Calculated properties

Within LDA, MgHg2Zn3Se6 in #8 (remark: doubtful: the gap is so narrow that the bands may be inverted) is found to have an electron band mass of 0.04 m0.